DFT results

## Cu2FeAlO4 in P-3m1, trigonal
DFT-PBEsol results
density of states N(E) averaged over approximately E_F ± 0.2 eV: 0.449 states/eV per atom
electron spin polarization in an energy window around E_F: -99.93 %
largest local magnetic moment (spin contribution): 0.993 Bohr magnetons